compound & symmetry & method & mean clamped-ion dielectric constant & n_avg (long-wavelength limit, mean over directions) & n_e − n_o \\
\hline
rhombohedral Rb₂HfCl₆ & R-3 & r2SCAN+D3(BJ)-ATM & 2.834 & 1.683 & 0.000 \\